Calculated properties

Q: What does DFT-r2SCAN give for triclinic SrGa2Se4O12 in P-1, No. 2?
A: The volume is 13.8 Å³ per atom.